PBEsol run on Ni2NbAl (Fm-3m) (remark: not checked against measurements; the lattice has imaginary phonons at 295 K in one or more functionals) finished: ballistic-limit conductance per cross-sectional area, current crossing the (001) plane = 0.566 ×10¹⁵ S/m², ballistic-limit conductance per cross-sectional area, current crossing the (110) plane = 0.595 ×10¹⁵ S/m², ballistic-limit conductance per cross-sectional area, current crossing the (111) plane = 0.617 ×10¹⁵ S/m², ⟨G/A⟩ in the ballistic limit, averaged over all plane normals = 0.595 ×10¹⁵ S/m²
TASK run on hexagonal Ni3Sn (remark: not checked against measurements) finished: ballistic-limit conductance per cross-sectional area, current crossing the (0001) plane = 0.847 ×10¹⁵ S/m², ballistic-limit conductance per cross-sectional area, current crossing the (10-10) plane = 0.447 ×10¹⁵ S/m², ballistic-limit conductance per cross-sectional area, current crossing the (11-20) plane = 0.467 ×10¹⁵ S/m², ballistic-limit conductance per cross-sectional area, current crossing the (10-11) plane = 0.683 ×10¹⁵ S/m², ⟨G/A⟩ in the ballistic limit, averaged over all plane normals = 0.599 ×10¹⁵ S/m²
HSE06 run on GaPtZr (P-62c, hexagonal), cell and coordinates from the r²SCAN meta-GGA finished: ballistic-limit conductance per cross-sectional area, current crossing the (0001) plane = 0.258 ×10¹⁵ S/m², ballistic-limit conductance per cross-sectional area, current crossing the (10-10) plane = 0.111 ×10¹⁵ S/m², ballistic-limit conductance per cross-sectional area, current crossing the (11-20) plane = 0.114 ×10¹⁵ S/m², ballistic-limit conductance per cross-sectional area, current crossing the (10-11) plane = 0.187 ×10¹⁵ S/m²
r²SCAN + spin-orbit coupling run on LaRh3Si2 (P6/mmm, hexagonal), cell and coordinates from the r²SCAN meta-GGA finished: ballistic-limit conductance per cross-sectional area, current crossing the (0001) plane = 0.670 ×10¹⁵ S/m², ballistic-limit conductance per cross-sectional area, current crossing the (10-10) plane = 0.238 ×10¹⁵ S/m², ballistic-limit conductance per cross-sectional area, current crossing the (11-20) plane = 0.238 ×10¹⁵ S/m², ballistic-limit conductance per cross-sectional area, current crossing the (10-11) plane = 0.568 ×10¹⁵ S/m²
PBEsol run on TiAs (P63/mmc), r2SCAN structure finished: ballistic-limit conductance per cross-sectional area, current crossing the (0001) plane = 0.251 ×10¹⁵ S/m², ballistic-limit conductance per cross-sectional area, current crossing the (10-10) plane = 0.320 ×10¹⁵ S/m², ballistic-limit conductance per cross-sectional area, current crossing the (11-20) plane = 0.326 ×10¹⁵ S/m², ballistic-limit conductance per cross-sectional area, current crossing the (10-11) plane = 0.317 ×10¹⁵ S/m²
HSE06 run on LaNi2AsN (Cmcm), r2SCAN structure, axes a < c < b finished: ballistic-limit conductance per cross-sectional area, current crossing the (111) plane = 0.508 ×10¹⁵ S/m²
HSE06 run on CaP2Pd2 (I4/mmm, tetragonal) (remark: not checked against measurements) finished: ballistic-limit conductance per cross-sectional area, current crossing the (001) plane = 0.648 ×10¹⁵ S/m², ballistic-limit conductance per cross-sectional area, current crossing the (100) plane = 0.485 ×10¹⁵ S/m², ballistic-limit conductance per cross-sectional area, current crossing the (110) plane = 0.497 ×10¹⁵ S/m², ballistic-limit conductance per cross-sectional area, current crossing the (101) plane = 0.531 ×10¹⁵ S/m², ballistic-limit conductance per cross-sectional area, current crossing the (111) plane = 0.512 ×10¹⁵ S/m², ⟨G/A⟩ in the ballistic limit, averaged over all plane normals = 0.561 ×10¹⁵ S/m²
PBEsol run on B2Ir5Mg2Ti (P4/mbm, tetragonal), cell and coordinates from the r²SCAN meta-GGA finished: ballistic-limit conductance per cross-sectional area, current crossing the (001) plane = 0.446 ×10¹⁵ S/m², ballistic-limit conductance per cross-sectional area, current crossing the (100) plane = 0.267 ×10¹⁵ S/m², ballistic-limit conductance per cross-sectional area, current crossing the (110) plane = 0.253 ×10¹⁵ S/m², ballistic-limit conductance per cross-sectional area, current crossing the (101) plane = 0.434 ×10¹⁵ S/m², ballistic-limit conductance per cross-sectional area, current crossing the (111) plane = 0.428 ×10¹⁵ S/m²